First-principles data

With DFT (r2SCAN), we obtain for BeCd5S4Se2 (Cm, monoclinic) a mean distance from the Be site to its 4 nearest neighbours of 2.289 Å.

With DFT (r2SCAN), we obtain for Be2Cd3SeS4 (Cm, monoclinic) a mean distance from the Be site to its 4 nearest neighbours of 2.210 Å.

Calculations on CdHg2BeS4 (Cm, monoclinic) with hybrid DFT (HSE06) yield a mean distance from the Be site to its 4 nearest neighbours of 2.192 Å.

Calculations on Be3Zn3S2Se4 (Cm, monoclinic) with DFT (r2SCAN) yield a mean distance from the Be site to its 4 nearest neighbours of 2.224 Å.

With DFT (r2SCAN), we obtain for BeZn5SSe5 (Pm) a mean distance from the Be site to its 4 nearest neighbours of 2.276 Å.

Calculations on Be2Zn3CdSe2Te4 (C2, monoclinic) with DFT (r2SCAN) yield a mean distance from the Be site to its 4 nearest neighbours of 2.420 Å.

With DFT (r2SCAN), we obtain for BeZn3Se4 (Pm) a mean distance from the Be site to its 4 nearest neighbours of 2.288 Å.

With DFT-PBEsol, we obtain for BeCdHgZnS4 (Pm, monoclinic) a mean distance from the Be site to its 4 nearest neighbours of 2.152 Å.